Simulation summary

r2SCAN run on C diffusion along the Σ11 (113)[1-10] symmetric tilt grain boundary in fcc Rh (remark: this method missed its lab check) finished: Em of interstitial C along [1-10] = 1.18 eV, Em of interstitial C along [33-2] = 1.31 eV
r2SCAN run on C diffusion along the coincidence interface of Rh(111) with N-terminated TiN(111), matched at 16:13 surface cells, rotated by 13.9°, TiN strained by -0.4% and -0.4% (remark: this method missed its lab check; an idealized interface) finished: Em of interstitial C along [-101] = 1.18 eV, Em of interstitial C along [1-21] = 1.18 eV